monoclinic ordered PdSn0.5Ge0.5 in P21/c / r2SCAN meta-GGA / bulk resistivity times mean free path along the axis where the product is largest: 22.7 ×10⁻¹⁶ Ω m²
Rb6CuSi2O8 in P-1 / r2SCAN+U / heat of formation: -2.22 eV per atom